formula	space group	system	measured	method	remark	result
Mo$_{2}$IrRh	#123	-	-	optB88-vdW	-	energy of formation -0.26 eV per atom
MgGePAs	#160	-	-	PBEsol	-	elastic constant C33 96.18 GPa; elastic constant C44 16.35 GPa; Poisson's ratio (Hill average) 0.334; longitudinal speed of sound in a polycrystal 4.807 km/s; transverse speed of sound in a polycrystal 2.398 km/s; elastic Debye temperature 278.5 K
Ni3CuAl4	P4/mmm	-	-	LDA	doubtful: it includes the strain energy of another functional's geometry	energy of formation -0.58 eV per atom
K$_{3}$Ta$_{2}$BiO$_{9}$	#164	-	-	PBEsol	-	shear modulus (Hill average) 109.5 GPa; Young's modulus (Hill average) 270.1 GPa; elastic constant C11 307.2 GPa; elastic constant C12 87.66 GPa; elastic constant C13 111.2 GPa
A15 Nb$_{3}$Ge	-	uniaxial strain ∥ [110]: +1.5%	-	HSE06	-	density of states within about 0.2 eV of the Fermi level 0.824 states/eV per atom; energy relative to the unstrained cell -3.291 meV/atom; uniaxial stress, positive in tension 2.515 GPa
SrMgZnGa$_{2}$	#119	pressure: 4 GPa	-	r2SCAN	-	change in volume -6.544 %
TiO2	P-3m1	-	TiO2 (rutile, P42/mnm): density = 4.2 g/cm³	r²SCAN+D3(BJ)	-	lattice constant a 2.967 Å; lattice constant c 4.529 Å; density 3.841 g/cm³; mean distance to the nearest neighbour 1.961 Å; mean distance from O to its 3 nearest neighbours 1.961 Å
Ta$_{3}$TiRh$_{2}$	#99	-	-	HSE06	doubtful: the cell is unstable against strain in DFT	elastic constant C11 205.4 GPa; elastic constant C12 299.2 GPa; elastic constant C13 193.6 GPa; elastic constant C33 239.2 GPa; elastic constant C44 103.0 GPa
Sc$_{3}$Pd$_{2}$Ga$_{3}$Si	#189	using the Sc$_{3}$Pd$_{2}$Al$_{3}$Si cell parameters	-	TM	-	theoretical band gap 0.00 eV
ZrTiNi$_{2}$Ge$_{4}$	#99	pressure: 10 GPa	-	HSE12s	-	theoretical band gap 0.00 eV
La$_{3}$AlC	#221	-	-	OFR2	-	volume 27.6 Å³ per atom
CaMg$_{2}$Cd$_{3}$	#123	-	-	MACE-MPA-0 (machine-learned potential)	-	bulk modulus 33 GPa
TaNbPt$_{2}$	#12	ε$_{biax}$ = +2.4% in the (001) plane	-	r2SCAN	-	lattice constant a 9.488 Å; lattice constant b 5.711 Å; lattice constant c 6.837 Å; density 16.51 g/cm³; mean distance to the nearest neighbour 2.823 Å; shortest distance from Pt to its first shell of neighbours 2.818 Å
HfCuGe	#187	using the HfCuSn cell parameters	-	r2SCAN	-	resistivity times mean free path, ρλ (along c) 27.01 10⁻¹⁶ Ω m²
Ta$_{2}$NbSn$_{3}$Se$_{6}$	#189	-	-	r2SCAN	-	volume 23.7 Å³ per atom
La$_{2}$RhC	#71	-	-	MACE-MPA-0 (machine-learned potential)	-	shear modulus (Hill average) 19.90 GPa; Young's modulus (Hill average) 53.62 GPa; Poisson's ratio (Hill average) 0.347; longitudinal speed of sound in a polycrystal 3.710 km/s; transverse speed of sound in a polycrystal 1.795 km/s; elastic Debye temperature 201.7 K
DyRh2PtB	P4/mmm	-	-	PET-OMat-S (machine-learned potential)	-	shear modulus (Hill average) 69.78 GPa; Young's modulus (Hill average) 185.8 GPa; elastic constant C11 295.7 GPa; elastic constant C12 132.8 GPa; elastic constant C13 115.7 GPa; elastic constant C33 330.4 GPa
MgScAg2	Fm-3m	on the lattice of MgScCu2	-	LDA	-	density of states within about 0.2 eV of the Fermi level 0.532 states/eV per atom; mean Fermi velocity 5.829 10⁵ m/s
BaMgGaSn2	I-4m2	-	-	PET-MAD-S 1.6 (machine-learned potential)	-	volume 28.6 Å³ per atom
MgCd2PbSSe3	Pm	-	-	HSE06	without LO-TO splitting	top optical phonon 346 cm⁻¹
Ti$_{2}$Pt$_{3}$	#12	-	-	SevenNet-l3i5 (machine-learned potential)	-	volume 15.6 Å³ per atom
Al2RuCu	Fm-3m	-	-	WC	-	theoretical band gap 0.00 eV
AgZnSbO$_{4}$	#82	-	-	HISS	-	theoretical band gap 3.20 eV
ordered CuAlSe0.5S0.5Te	No. 5	uniaxial [010] strain of +3%	-	HSE06	-	theoretical smallest direct gap 1.781 eV